the protolysis reaction YCl₃(g) + HN(CH₃)₂(g) → Y(N(CH₃)₂)Cl₂(g) + HCl(g) was studied in CCSD(T)//ωB97X-D3(BJ) (remark: the same calculation in ωB97M-V missed its lab check on transition metals' reaction enthalpies), where its reaction enthalpy at 298 K equals 102.2 kJ/mol.
An N atom (in C8H24N4Ta; bonded to 2 C and Ta; N-C 1.44 Å, N-Ta 2.07 Å) of reacted Ta(NMe2)5 (split into C8H24N4Ta (on Ru) and C2H6N (on Ru)) on adsorbate-free Ru(0001) (adsorbate coverage of 0.99 per nm²) was studied in RPBE ΔSCF on r2SCAN+rVV10 geometries (remark: not checked against measurements; other products may be lower; the hole is probably overscreened in this small cell; a charge-transfer final state, so the main line may lie higher), where its core-level N 1s binding-energy shift (relative to N bonded to 2 C and Ta in gaseous Ta(NMe2)5, a mean over 5 such atoms, after adding the adsorbate-free surface's work function) equals 0.02 eV.
A top Si atom (originally bonded to 3 N and 1 F) carrying 1 tfac (the surface has 1 F fewer; tfac = trifluoroacetylacetonate) on β-Si₃N₄(0001) surface terminated with 6.0 F and 6.0 NH per nm² (1.50 nm^2 surface supercell) was studied in r2SCAN+rVV10, where its Bader charge of the Si atom equals 3.25 e, its total Bader charge of the ligands equals -0.85 e, its outward displacement of the Si atom equals 0.00 Å, its length of the Si atom's shortest bond to the surface equals 1.69 Å and its number of the Si atom's remaining bonds to the surface equals 3.
Within r2SCAN+rVV10, one F atom on free-standing graphene with an O-substituted divacancy (4 rim atoms replaced) (remark: the atom probably desorbs more easily than it passes) is found to have a zero-point correction to the barrier to pass through the sheet from where it lands of -0.02 eV.
Within HSE06 on r2SCAN geometries, the F-43m InAs host with mercury incorporated at 3.12% of the indium lattice positions (5.6×10²⁰ cm⁻³) (neutral dopants in a periodic supercell, lattice constants fixed at the undoped r2SCAN+rVV10 values, without SOC) (remark: not checked against measurements) is found to have a Fermi level below the valence band edge of 0.183 eV and a Fermi level below the conduction band edge of 0.483 eV.
An In atom (bonded to 6 O at 2.08 to 2.39 Å) in amorphous InGaO_x (In/Ga = 2/1) (quenched sample no. 3, free of defects) was studied in r²SCAN (remark: such values missed their lab check, which had only other elements; a learned potential made the glass), where its quadrupole coupling C_Q of ¹¹⁵In equals -139 MHz and its field-gradient asymmetry η equals 0.74.
Within r2SCAN on HSE06 geometries, C on O's site next to Ca on Al's site in alpha-Al2O3 [R-3c] (charge 0, spin 1/2, about C1 symmetry, nucleus: O with 3 Al at 1.82 to 2.07 Å, 2.38 Å from the atom with the most spin) (remark: this charge is never the stable one; in a test radical the isotropic part was over 25% off the all-electron value) is found to have an isotropic ¹⁷O hyperfine coupling a of -82.9 MHz and an axial ¹⁷O hyperfine coupling b (A∥ = a + 2b) of -19.7 MHz.
Within HSE, an O vacancy holding one H in amorphous In-W oxide (In:W = 5:1) (mean over 4 sites with 4 In around the site, Fermi level at the conduction band minimum, against ½O2 and ½H2) (remark: a learned potential made the glass; not checked against measurements; single trapped electrons weren't searched, and may be lower in hybrids; some of its traps are shallow in r2SCAN, and may ionise in a larger cell) is found to have a formation energy (charge -1) of 3.73 eV.
Within PBEsol on HSE06 geometries, Mg on C's site next to Sn on C's site in C [Fd-3m] (charge +2, spin 1, about C3v symmetry, nucleus: Mg with 9 C at 1.82 to 2.05 Å and 1 Sn at 2.25 Å, part of the defect, 3.73 Å from the atom with the most spin) (remark: probably depends on the cell's size; the isotropic part lacks core polarization) is found to have an isotropic ²⁵Mg hyperfine coupling a of 0.68 MHz and an axial ²⁵Mg hyperfine coupling b (A∥ = a + 2b) of 0.49 MHz.
Within HSE06 on r2SCAN geometries, an O atom (bonded to 3 Zn; 2.96 Å from the defect) at interstitial H (charge -1; as H on metal; nearest metals Ga at 1.6 Å, Zn at 1.8 Å, Zn at 3.0 Å, Ga at 3.4 Å and Ga at 3.4 Å) in amorphous GaZnO_x (Ga/Zn = 2/1) (remark: such values missed their lab check; a learned potential made the glass; usually not the lowest form at this charge) is found to have a quadrupole coupling C_Q of ¹⁷O of -2.48 MHz.
Within PBEsol on r2SCAN+rVV10 geometries, an m-HfO₂ (-111) slab in vacuum (P21/c, 6 cation layers) (adsorbate-free, 1 Be substituted for Hf and 1 O removed per 44 Å² cell, Be one cation layer below the outermost) (remark: not checked against measurements; includes a move of the O vacancy to the surface) is found to have a change on doping in the vacuum-level step (face near the dopants minus far face) of -0.29 eV.
Within r2SCAN ΔSCF on r2SCAN+rVV10 geometries, a Cl atom (bonded to 2 Hf of the surface) of reacted SiCl4 (split into Cl3Si (on Hf and O) and Cl (on Hf)) on HfO₂(001) (monoclinic, clean surface) (adsorbate coverage of 0.95 per nm²) (remark: not checked against measurements; the surface is metastable, as it has a lower form; includes a rearrangement of the slab; other products may be lower) is found to have a core-level Cl 2p3/2 binding-energy shift (relative to Cl bonded to Si in gaseous SiCl4) of -1.99 eV, an initial-state part of the Cl 2p3/2 shift (relative to Cl bonded to Si in gaseous SiCl4) of -0.42 eV and a final-state (screening) part of the Cl 2p3/2 shift (relative to Cl bonded to Si in gaseous SiCl4) of -1.57 eV.
An O atom (bonded to 1 In and 2 Ga; 2.41 Å from the defect) at an O vacancy with two H 4.2 and 7.2 Å away (charge +2; as one H on metal and a hydroxyl; the missing O was bonded to 3 Ga; the metals nearest to the vacant site are Ga at 1.9 Å, Ga at 2.2 Å, Ga at 2.3 Å, Ga at 3.0 Å and Ga at 3.0 Å) in amorphous In-Ga oxide (In:Ga = 1:5) was studied in r²SCAN (remark: not checked against measurements; a learned potential made the glass; without the cell's charged background, about 0.2 eV higher per unit of positive charge; with the core hole its sign may differ), where its initial-state O 1s binding-energy shift (relative to its element's mean in the defect-free film) equals -0.07 eV and its initial-state O 1s binding-energy shift (relative to the same atom without the defect) equals -0.75 eV.
A Ni substitutional on Si in zincblende Si₀.₅Ge₀.₅ [F-43m, #216] (an ordered alloy, charge -2, spin 1, about C3v symmetry, nucleus: Ge with 1 Ni at 2.33 Å and 3 Si at 2.37 Å, 2.33 Å from the atom with the most spin) was studied in DD-PBE0 on HSE06 geometries (remark: rough, as it's sensitive to the k-mesh; the isotropic part lacks core polarization), where its isotropic ⁷³Ge hyperfine coupling a equals 4.58 MHz and its axial ⁷³Ge hyperfine coupling b (A∥ = a + 2b) equals 0.05 MHz.
Within HSE06 ΔSCF on r2SCAN+rVV10 geometries, a C atom (in CH3O; bonded to 3 H and O) of the adsorbed product of the step OH* + MeOH → OMe* + H2O on hydroxylated (010) surface of β-Ga₂O₃ with OH densities of 5.8 nm⁻² (terminal) and 5.8 nm⁻² (bridging) (adsorbate coverage of 0.73 per nm²) (remark: not checked against measurements; the product may have lower forms) is found to have a core-level C 1s binding-energy shift (relative to C bonded to 3 H and O in gaseous MeOH) of -1.56 eV.
Within r²SCAN, a (010) slab of Si1 Ti1 [Pnma, #62] (FeB-type structure, axes b < c < a, 18.2 Å slab, relaxed in the 1×1 cell, cut between atomic planes 1.82 Å apart, with Ti and Si outermost on both sides, for the Si atom 1.94 Å below the outermost atom) is found to have an outward displacement from the bulk site of -0.03 Å, a lateral displacement from the bulk site of 0.02 Å, a Bader charge of -1.32 e and a shortest Si-Si distance of 2.365 Å.
SiMe3Cl adsorbed on Si(100)-(2×1), with one Br on each dimer atom (intact molecule, surface coverage 0.85 nm^-2) was studied in rev-vdW-DF2//r2SCAN+rVV10 (remark: not checked against measurements), where its adsorption energy (negative if bound) equals -0.31 eV.
An O atom (bonded to 1 In, 1 Ga and 2 Zn at 1.86 to 2.29 Å) in In-Ga-Zn oxide (amorphous, 2:3:1 metal atomic ratio) (quenched sample no. 5, free of defects) was studied in HSE06 on r2SCAN geometries (remark: such values missed their lab check; a learned potential made the glass), where its quadrupole coupling C_Q of ¹⁷O equals 2.01 MHz.
gaseous BCl2(OMe) (name: dichloro(methoxy)borane) was studied in G0W0@ωB97X-D3(BJ)//ωB97X-D3(BJ), where its binding energy of occupied level 7 (counted from the highest, with levels of like energy grouped) equals 14.5 eV, its binding energy of occupied level 8 (counted from the highest, with levels of like energy grouped) equals 16.3 eV, its binding energy of occupied level 9 (counted from the highest, with levels of like energy grouped) equals 16.7 eV, its binding energy of occupied level 10 (counted from the highest, with levels of like energy grouped) equals 16.8 eV and its binding energy of occupied level 11 (counted from the highest, with levels of like energy grouped) equals 18.5 eV.
A Sr substitutional on In in zincblende InP [F-43m, #216] (charge state -1) was studied in PBEsol (partly with r2SCAN force constants) + T-matrix (remark: not checked against measurements; the defect's scattering is probably a little low; a charged defect's resonance can depend on the cell's size), where its lowest resonant phonon-scattering frequency (sharp or broad, from the scattering phase shifts) equals 1.1 THz.
aqueous-phase Si–H bond breaking induced by HF₂⁻ in the SiH(GeH₃)(OH)–H cluster representing SiGe (microsolvated by 3 extra waters, 1 mol/L etchant, associative route) was studied in LC-ωPBE-D3(BJ)/SMD//B3LYP-D4 (remark: this method missed its lab check), where its Gibbs energy of the reactant complex relative to the separated reactants (25 °C) equals 23.5 kJ/mol, its Gibbs energy of the first transition state relative to the separated reactants (Si-F forms, 25 °C) equals 61.3 kJ/mol, its Gibbs energy of the intermediate relative to the separated reactants (adduct, 25 °C) equals 31.1 kJ/mol, its Gibbs energy of the second transition state relative to the separated reactants (Si-H breaks and H transfer, 25 °C) equals 63.0 kJ/mol and its Gibbs energy of the product complex relative to the separated reactants (25 °C) equals -77.4 kJ/mol.
Within a mean-field microkinetic model on optB88-vdW//rev-vdW-DF2 (worse than guessing on published processes), thermal ALD of Ni2Al3 on Al-terminated Ni2Al3(10-11) from NiCp2, then AlH3(N(CH3)3) (doses: 10 Pa for 2 s then 100 Pa for 10 s, with 5 s purges) (remark: this model missed its lab check; the model has no sink for the precursor's carbon, so any that stays limits growth; some by-products' volatility is assumed; the cycles deposit an excess of the co-reactant's metal, off the film's composition, with solid Al4C3 favoured; the co-reactant alone keeps depositing its own metal; not yet steady) is found to have a net Al growth per cycle (200 °C) of 720000 atoms/nm² and a net Ni growth per cycle (200 °C) of 0.50 atoms/nm².
The band of the umbrella of CH3 bonded to Al (one mode per cell) at the reacting site after the step AlMe3 → AlMe2* + Me* on adsorbate-free Mo(110) (supercell cross-section 1.1 nm²) was studied in rev-vdW-DF2 (remark: such values missed their lab check in r2SCAN+rVV10; the product may have lower forms), where its harmonic wavenumber equals 1152 cm-1.
The reaction Ge-Se + HCl → Ge-Cl + H-Se of one molecule with one Ge-Se bond in glassy GeSe₂ (for one 2.44 Å Ge–Se bond chosen for its low-energy transition state, attacked Ge coordinated by 2 Se, leaving Se by 2 Ge, Ge–Se–Ge angle 94°) was studied in transition-state theory on r2SCAN+rVV10 (remark: not checked against measurements; a learned potential made the glass; may be several orders of magnitude too high; the attacked bond doesn't fully break; no tunnelling or back reaction), where its log10 of the rate constant in s⁻¹ (once the molecule is beside the bond, 25 °C) equals 4.9 and its log10 of the rate per bond in s⁻¹ (in equilibrium with the gas at 1 bar, 25 °C) equals 0.0.
Within ωB97X-D3(BJ), Pt(CH₃)₂(CO)₂ + N₂H₄ → Pt(NH₂NH)(CH₃)(CO)₂ + CH₄ (gas-phase protonolysis) is found to have a Pt-N distance (new bond in the first product) of 1.97 Å, a Pt-N Mayer bond order (new bond in the first product) of 0.86, a Hirshfeld charge on the Pt in the first product of 0.30 e, a H-C distance (new bond in the second product) of 1.10 Å and a H-C Mayer bond order (new bond in the second product) of 1.00.
Within optB88-vdW//rev-vdW-DF2, the reaction W((CH3)3CN)2(N(CH3)2)2(g) + 2 SiCl4(g) + 5 H2(g) → WSi2(s) + 2 CH3C(CH2)CH3(g) + 2 CH3NCH2(g) + 8 HCl(g) + 2 NH3(g) (remark: this method missed its lab check, putting depositions too far uphill) is found to have an electronic reaction energy of 8.54 eV, a reaction free energy with each gas at 1 bar (200 °C) of 3.66 eV, a reaction free energy with each gas at 1 bar (300 °C) of 2.67 eV and a reaction free energy with each gas at 1 bar (400 °C) of 1.70 eV.
An Y substitutional on La adjacent to interstitial H in hexagonal La₂O₃ (charge 0, spin 1/2, about Cs symmetry, nucleus: Y with 7 O at 2.24 to 2.74 Å, part of the defect, 4.8 Å from the atom with the most spin) was studied in PBEsol on HSE06 geometries (remark: this charge is never the stable one; the isotropic part lacks core polarization), where its isotropic ⁸⁹Y hyperfine coupling a equals -4.09 MHz and its axial ⁸⁹Y hyperfine coupling b (A∥ = a + 2b) equals -0.50 MHz.
the C(CH₃)(O)CHCCHCH ring adsorbed on Rh(100) was studied in optB88-vdW//rev-vdW-DF2 (remark: the same calculation in rev-vdW-DF2 missed its lab check), where its formation energy (against CH4(g), H2O(g) and H2(g)) equals 5.58 eV.
Within r2SCAN + transition-state theory, interstitial Cl in amorphous In-Zn-O with an In/Zn atomic ratio of 2/1 (mean across sites) (remark: a learned potential made the glass; not checked against measurements; a lower hop is often missed; one hop doesn't show how mobile it is) is found to have a log10 of the lowest-barrier hop's rate per second (charge -1, Cl moves to another place, at 100 °C) of -6.8, a log10 of the lowest-barrier hop's rate per second (charge -1, Cl moves to another place, at 250 °C) of -1.2 and a log10 of the lowest-barrier hop's rate per second (charge -1, Cl moves to another place, at 400 °C) of 1.9.
Within r2SCAN on HSE06 geometries, a Ti substitutional on Mg adjacent to a Mg vacancy defect in Mg1 O1 [Fm-3m, #225] (charge -2, spin 1, about C2v symmetry, nucleus: Ti with 6 O at 2.09 to 2.21 Å, part of the defect and with the most spin) (remark: transition-metal guests' couplings missed their lab check; the orbital term is left out, and may be large; in a test radical the isotropic part was over 25% off the all-electron value) is found to have an axial ⁴⁷Ti hyperfine coupling b (A∥ = a + 2b) of -7.24 MHz.
The band of the Si-O stretch of OH bonded to Si (mixed with the motion of the slab's own bonds; bend of OH bonded to Hf and Si; 6 modes per cell) at the reacting site after the step O-H* + Hf(OiPr)4 → O-Hf(OiPr)3* + iPrOH on α-cristobalite SiO₂(101) surface with 4.9 single silanol groups per nm² (supercell cross-section 1.6 nm²) was studied in r2SCAN+rVV10 (remark: not checked against measurements; the product may have lower forms), where its infrared intensity (per cell, field normal to the surface) equals 240 km/mol.
Within DD-r2SCAN, a C substitutional on As adjacent to a Se substitutional on As in zincblende GaAs (energetically preferred configuration in each charge state) is found to have a relaxation volume (charge 0) of -24.0 Å³, a slope of the formation energy with tensile biaxial strain in the (001) plane (charge 0, minimum over orientations) of 121 meV/%, a slope of the formation energy with tensile biaxial strain in the (001) plane (charge 0, maximum over orientations) of 132 meV/%, a slope of the formation energy with tensile strain under uniaxial stress along [110] (charge 0, minimum over orientations) of 52 meV/% and a slope of the formation energy with tensile strain under uniaxial stress along [110] (charge 0, maximum over orientations) of 68 meV/%.